Cd2SSe in P3m1 (+1.12% shear, axes [11-20] and [1-100]) was studied in r²SCAN, where its avg. NN distance rNN equals 2.585 Å, its shortest S–neighbor distance in the first coordination shell equals 2.550 Å and its longest S–X distance (X = first-shell neighbor) equals 2.576 Å.
Within r²SCAN, AuSi4Sb2 in C2/m ((001) biaxial strain, ε∥ = +2%, ε⊥ = 0) is found to have an avg. NN distance rNN of 2.520 Å, a shortest Sb–neighbor distance in the first coordination shell of 2.636 Å and a longest Sb–X distance (X = first-shell neighbor) of 3.121 Å.
Within r²SCAN, Ti2NbAl in P4/mmm (on the lattice of Ti2MoAl) is found to have an avg. NN distance rNN of 2.751 Å and a mean Nb-site bond distance (CN = 14) of 2.932 Å.
Within r²SCAN, Zr5VC6 in C2/m (-2.25% biaxial strain in the (001) plane, other dimensions held) is found to have an avg. NN distance rNN of 2.234 Å, a shortest Zr–neighbor distance in the first coordination shell of 2.277 Å and a longest Zr–X distance (X = first-shell neighbor) of 2.358 Å.